Computed values

Q: What does PBEsol on HSE06 geometries give for the Al-Ti pair (Al_Hf–Ti_Hf) in HZO [Pc] (polar orthorhombic phase, Hf and Zr in alternate (001) planes, charge -2, spin 1/2, about C1 symmetry, nucleus: Al with 6 O at 1.89 to 2.10 Å, part of the defect, 3.61 Å from the atom with the most spin) (remark: the isotropic part lacks core polarization)?
A: The isotropic hyperfine parameter a for ²⁷Al is 1.00 MHz and the ²⁷Al anisotropic hyperfine constant b (A∥ = a + 2b) is 0.45 MHz.

Q: What does DD-PBE0 on HSE06 geometries give for the W-vacancy pair (W_In–V_In) in bixbyite indium(III) oxide [Ia-3] (charge +1, spin 1/2, on the In site with 6 O at a mean 2.18 Å and the In site with 6 O at a mean 2.19 Å, about C1 symmetry, nucleus: In with 6 O at 2.11 to 2.22 Å, 2.16 Å from the atom with the most spin) (remark: this charge is never the stable one)?
A: The indium-115 quadrupole coupling constant eQV_zz/h is -107 MHz and the net spin within the atom's Voronoi cell is -0.006 electrons.

Q: What does r²SCAN give for an In atom (neighbours O at 2.06, 2.07, 2.11, 2.11 and 2.45 Å; nearest metal Zn at 3.19 Å; 5.25 Å from the defect) at an O vacancy holding one H (charge 0; as H on metal; the missing O was bonded to 3 In and 1 Zn; nearest metals In at 1.9 Å, In at 2.4 Å, Zn at 2.5 Å, In at 2.6 Å and Zn at 3.6 Å) in amorphous In-Ga-Zn oxide (In:Ga:Zn = 4:2:3) (remark: a learned potential made the glass; it may ionize in a larger cell; this form is never the stable one in HSE06)?
A: The s-projected atomic spin population (PAW sphere) is 0.006 electrons, the atomic p spin population (PAW sphere) is 0.002 electrons and the d-projected spin population within the atomic PAW sphere is 0.000 electrons.

Task: estimate the HSE result for Nb on Hf's site next to interstitial F in monoclinic HfO2 [P21/c] (charge -1, spin 1/2, about C1 symmetry, nucleus: Hf with 7 O at 2.04 to 2.26 Å, 3.44 Å from the atom with the most spin).
Answer: net spin within the atom's Voronoi cell 0.004 electrons and d-orbital spin population in the atom's PAW sphere 0.003 electrons

Task: estimate the PBE0-D3(BJ)//ωB97X-D3(BJ) result for gaseous Mo(cyclo[NSiH2NHSiH2])(N(CH3)2)3.
Answer: singlet–triplet gap (ET − ES) 28.0 kJ/mol

Task: estimate the ωB97M-V/SMD//B3LYP-D4 result for the first saddle point on the reaction path for Ga–As bond rupture by HCl in water-solvated Ga(OH)2(H2O)-AsH2 (cluster model for GaAs) (3 further explicit waters, etchant at 1 mol/L, its parts already together, a path on which the metal first binds the new group; at this point: Ga-Cl forms).
Answer: Ga-As Wiberg bond order (bond to the leaving group) 0.99, net atomic charge of the gallium centre from intrinsic atomic orbitals 1.01 e, IAO charge on the leaving As -0.09 e and forming-bond Ga–Cl Wiberg index 0.23

Q: What does ωB97M-V//ωB97X-D3(BJ) give for gaseous Co(CO)2(NO)(NMe3) (name: dicarbonyl(nitrosyl)(trimethylamine)cobalt) (remark: spin-contaminated)?
A: The Co 3d character of the vertically ionized orbital is 49 %, the N 2p character of the vertically ionized orbital is 24 %, the O 2p character of the vertically ionized orbital is 19 % and the root-mean-square (RMS) radius of the orbital from which the electron is removed in vertical ionization is 1.6 Å.

Task: estimate the LAK on r2SCAN geometries result for an O atom (bonded to 2 In and 2 Zn; 2.84 Å from the defect) at an O vacancy holding one H (charge -1; as H on metal; the missing O was bonded to 1 In and 2 Zn; nearest metals Zn at 1.7 Å, Zn at 1.9 Å, In at 2.1 Å, Zn at 3.3 Å and Zn at 3.5 Å) in a-In-Zn-O (cation ratio In:Zn = 1:1) (remark: such values missed their lab check; a learned potential made the glass; it may ionize in a larger cell; metals trap two of the electrons, and in HSE06 such forms are almost never as stable as charge +1).
Answer: C_Q(¹⁷O) -1.20 MHz

Task: estimate the r²SCAN result for vacancy-mediated Sb diffusion in zirconium mononitride [Fm-3m] (N-site substitutional–vacancy pair, vacancy also on the N site).
Answer: net Bader charge of the Sb atom in the transition state -1.47 e, magnetic moment of Sb at the transition state 0 Bohr magnetons, V_rel (saddle point) 32.5 Å3, minimum Sb-Zr distance at the transition state 2.54 Å and minimum Sb-N distance at the transition state 3.11 Å

Q: What does r2SCAN+rVV10 give for the band of the antisymmetric B-H stretch of BH2 bonded to Si (one mode per cell) at the reacting site after the step BH3(g) → BH2* + H* (at the two atoms of one dimer (bare Si and bare Si)) on clean Si0.25Ge0.75(001) (2 × 1) (A_cell = 2.5 nm²) (remark: not checked against measurements; the product may have lower forms)?
A: The out-of-plane IR intensity per cell is 0.0 km/mol.

Q: What does HSE give for La on Zr's site in monoclinic ZrO2 [P21/c] (net spin 1 μB at charge 0 and 0 μB at charge -1) (remark: the same atoms are lower as another defect; the host also self-traps holes; such energies were too low in their lab check)?
A: The vertical valence-band-to-defect transition energy, initial charge 0 is 2.35 eV.

Task: estimate the GGA-PBEsol result for a BaTiO3/BaSnO3 superlattice (perovskite structure, (001) orientation) (3 and 1 cation planes in turn, stress-free, space group Amm2, pseudocubic axes a ≤ b) (remark: not checked against measurements).
Answer: average polar displacement of Ti along a 0.140 Å, average b-axis polar displacement of titanium atoms 0.140 Å and site-averaged Ti polar displacement δc 0.000 Å

Task: estimate the RPBE result for grain-boundary diffusion of interstitial N along the Σ5 (210)[001] STGB of CsCl-type RuAl (remark: not checked against measurements).
Answer: migration barrier Em, [001] direction 0.35 eV, migration barrier Em, [1-20] direction 1.77 eV, excess migration barrier over bulk for the easiest direction -1.29 eV and migration barrier in the easiest direction minus the bulk's, plus the segregation energy -1.42 eV

Q: What does optB88-vdW//rev-vdW-DF2 give for the reaction CH3O* → HCHO* + H* on Al-terminated D023-ZrAl3(110) (remark: not checked against measurements)?
A: The reaction energy at infinite separation of the adsorbed species is 0.82 eV.

Task: estimate the r2SCAN ΔSCF on r2SCAN+rVV10 geometries result for an N atom (in C4H12NSi; bonded to 2 C and Si, and to Si of the surface) of reacted SiH2(NEt2)2 (split into C4H12NSi (on Si) and C4H10N (on Si)) on clean Si(100)-p(2×2) with buckled dimers (adsorbed at an areal density of 0.42/nm²) (remark: its lab check passed, but had no case like this; other products may be lower).
Answer: EB(N 1s) (adsorbate-free surface E_vac = 0, calibrated to one experimental line) 405.12 eV

Q: What does r²SCAN give for a Zn atom (bonded to 4 O; 3.36 Å from the defect) at an O vacancy (charge 0; the missing O was bonded to 3 Ga; nearest metals Ga at 1.4 Å, Ga at 2.2 Å, Ga at 2.8 Å, Zn at 3.3 Å and Ga at 3.3 Å) in a-Ga-Zn-O (cation ratio Ga:Zn = 2:1) (remark: not checked against measurements; a learned potential made the glass; with the core hole its sign may differ)?
A: The initial-state contribution to the Zn 1s binding energy shift from the average over Zn atoms in the defect-free film is 0.24 eV and the initial-state Zn 1s core-level binding energy shift relative to the same atom in the defect-free structure is 0.17 eV.

Task: estimate the harmonic transition-state theory on r2SCAN+rVV10//rev-vdW-DF2 result for the reaction Ru(C6H6)(chd)* → Ru(C6H6)* + chd* on Ru(0001) precovered with 3.8 NH per nm² (1.59 nm² cell, chd: 1,3-cyclohexadiene) (remark: the same calculation in rev-vdW-DF2 missed its lab check on clean surfaces' barriers; only an estimate, as no saddle converged; may be too fast, as any rise to the separated fragments isn't counted).
Answer: log10(k1/s⁻¹), forward step, T = 200 °C -31.9, log10(k1/s⁻¹), forward step, T = 300 °C -24.3, log10(k1/s⁻¹), forward step, T = 400 °C -18.9 and log10 of the unblocked reaction probability per gas-surface encounter at 300 °C (no blocking by the layer) -28.6

Task: estimate the harmonic transition-state theory on RPBE//rev-vdW-DF2 result for AlH3I(ads) → AlH3(ads) + I(ads) on Al/Cu-terminated η2-CuAl(001) in the b < c < a axis setting.
Answer: log10(k1/s⁻¹), forward step, T = 200 °C 5.7, log10(k1/s⁻¹), forward step, T = 300 °C 6.8, log10(k1/s⁻¹), forward step, T = 400 °C 7.7 and log10 of the reverse rate constant in s⁻¹ at 300 °C, per site at unit coverages 7.0

Q: What does r2SCAN+rVV10 give for the band of the bend of OH bonded to Hf and Si (mixed with the Si-O stretch of OH bonded to Si; bend of OH bonded to Si; the higher in wavenumber of 2 such; 2 modes per cell) at the reacting site before the step Hf-O-H* + ZnEt2 → Hf-O-ZnEt* + C2H6 (earlier: HfCl4 binds at O-H and loses Cl as HCl, then H2O replaces the grafted group's Cl with OH, releasing HCl (three times)) on α-cristobalite SiO2(101) with a single-silanol density of 4.9 nm⁻² (A_cell = 1.6 nm²) (remark: not checked against measurements)?
A: The out-of-plane IR intensity per cell is 18 km/mol.

Task: estimate the r2SCAN on HSE06 geometries result for the B-C pair (B_Al–C_N) in wurtzite aluminum nitride [P6_3mc] (charge 0, spin 1/2, about C1 symmetry, nucleus: Al with 3 N at 1.87 to 1.91 Å and 1 C at 2.02 Å, 2.02 Å from the atom with the most spin) (remark: the isotropic part lacks core polarization).
Answer: isotropic hyperfine parameter a for ²⁷Al -0.43 MHz and ²⁷Al anisotropic hyperfine constant b (A∥ = a + 2b) 6.09 MHz

Task: estimate the r2SCAN on HSE06 geometries result for Ge on Al's site next to interstitial O in alpha-Al2O3 [R-3c] (charge 0, spin 1/2, about C1 symmetry, nucleus: Al with 7 O at 1.87 to 2.12 Å, 2.01 Å from the atom with the most spin) (remark: this charge is never the stable one; the isotropic part lacks core polarization).
Answer: isotropic hyperfine parameter a for ²⁷Al -23.8 MHz and ²⁷Al anisotropic hyperfine constant b (A∥ = a + 2b) -0.76 MHz

Q: What does PBE0-D3(BJ)//ωB97X-D3(BJ) give for the gas-phase abstraction Ti(N(CH3)2)2Cl2 + CH3 → Ti(CH3NCH2)(N(CH3)2)Cl2 + CH4 (remark: the same calculation in ωB97M-V missed its lab check on transition metals' reaction enthalpies)?
A: The ΔH_rxn at 298 K is -102.0 kJ/mol.

Q: What does r2SCAN+rVV10//rev-vdW-DF2 give for the loss of one H atom from adsorbed N2H4 to the Mo(110) surface, leaving NH2NH* and H*, at a CH2CHCHCH2 precoverage of 1.8 per nm² (lateral cell area: 1.12 nm²) (remark: the same calculation in rev-vdW-DF2 missed its lab check on clean surfaces' barriers; the layer has a lower arrangement that the search missed; any barrier to entering the layer is left out)?
A: The transition-state energy referenced to the vapour-phase reactant is -1.00 eV.

Q: What does LAK ΔSCF on r2SCAN geometries give for a Ga atom (neighbours O at 1.85, 1.85, 1.86 and 1.92 Å; nearest metal Ga at 2.81 Å; 1.89 Å from the defect) at an O vacancy (charge +2; the missing O was bonded to 3 Ga; nearest metals Ga at 1.9 Å, Ga at 2.6 Å, Ga at 2.8 Å, Ga at 3.0 Å and Ga at 3.0 Å) in amorphous Ga-Zn oxide (Ga:Zn = 5:1) (remark: not checked against measurements; a learned potential made the glass; includes a lasting rearrangement of the glass; without the cell's charged background, about 0.2 eV higher per unit of positive charge)?
A: The Ga 2p core-level binding energy shift relative to the Ga average in the defect-free film is 0.32 eV.

Q: What does HSE give for a vacancy of P next to interstitial H in zinc-blende GaP [F-43m] (charge -1, spin 1/2, about Cs symmetry, nucleus: H with 1 Ga at 1.59 Å, part of the defect, 2.29 Å from the atom with the most spin)?
A: The isotropic ¹H HFCC a_iso is -21.0 MHz, the ¹H anisotropic hyperfine constant b (A∥ = a + 2b) is 8.41 MHz, the net spin within the atom's Voronoi cell is 0.087 electrons, the s-projected spin magnetization within the atom's PAW sphere is -0.005 electrons and the PAW-sphere p spin population of the atom is 0.003 electrons.

Task: estimate the r2SCAN+rVV10 result for the reaction F* + H* → HF(g) (recombinative desorption) at two neighbouring top atoms (C-F and C-H) on otherwise H-covered diamond(111) surface (lateral cell size 0.88 nm²) (remark: a structure isn't fully relaxed).
Answer: zero-point vibrational energy correction to the reaction energy with the products separated -0.19 eV

Q: What does GGA-PBEsol give for the C-vacancy pair (C_B–V_B) in h-boron nitride [P6_3/mmc] (at the measured lattice, charge 0, Cs symmetry, local vibrational mode: the only one, mainly a stretch of N-C) (remark: may lie within the host's longitudinal optical band)?
A: The harmonic wavenumber is 1547 cm⁻¹.

Q: What does r²SCAN give for a Ga atom (bonded to 4 O; 3.99 Å from the defect) at interstitial H (charge +1; as a hydroxyl; nearest metals Ga at 2.3 Å, Ga at 2.6 Å, Ga at 2.7 Å, Ga at 2.7 Å and Ga at 2.9 Å) in a-Ga2O3 (remark: not checked against measurements; a learned potential made the glass; without the cell's charged background, about 0.2 eV higher per unit of positive charge; with the core hole its sign may differ)?
A: The initial-state contribution to the Ga 1s binding energy shift from the average over Ga atoms in the defect-free film is 0.08 eV and the initial-state Ga 1s core-level binding energy shift relative to the same atom in the defect-free structure is 0.19 eV.

Q: What does RPBE give for a Si dangling bond (backed by three O) near the interface of SiO2 on Si(001) (3.1 Å into the amorphous SiO2 from interface 1, total charge 0, reaction: Si-Cl + H2O → Si-OH + HCl) (remark: one path at one site in one model; the top is that of the reactants' approach, before the bond breaks; the reactants have a lower arrangement; not checked against measurements)?
A: The forward reaction barrier is 0.33 eV.

Q: What does HSE give for a Ga vacancy near the interface of a SiO2 layer on a GaN(1-100) substrate (4.3 Å into the GaN from interface 2, at a site bonded to 4 N, Fermi level at the VBM of GaN, against α-Ga) (remark: one site in one model; the defect moves or rebonds away from this site; a hybrid's energy for a metal is a doubtful reference; not checked against measurements)?
A: The defect formation energy in charge state +1 is 6.84 eV.

Task: estimate the r2SCAN ΔSCF on r2SCAN+rVV10 geometries result for an N atom (in C9H24HfN3; bonded to 2 C and Hf) of the adsorbed product of the step Hf(NEtMe)4 → Hf(NEtMe)3* + NEtMe* on ZnO(10-10) (wurtzite, clean surface) (adsorbed at an areal density of 0.75/nm²) (remark: not checked against measurements; the product may have lower forms).
Answer: N 1s binding energy shift vs. N bound to 2 C and Hf in gaseous TEMAH 0.07 eV

Task: estimate the r2SCAN+rVV10 result for the ligand transfer F* + SiHCl(CH3)2 → H* + SiFCl(CH3)2, which hands H to a top Zn atom (originally bonded to 5 F) on ZnF2 (110) surface (A = 1.65 nm² per surface cell).
Answer: Bader atomic charge of the reacting zinc atom in the transition-state structure 1.26 e, Bader atomic charge of the reacting fluorine atom in the transition-state structure -0.88 e, Bader atomic charge of the reacting silicon atom in the transition-state structure 2.96 e and Bader atomic charge of the reacting hydrogen atom in the transition-state structure -0.41 e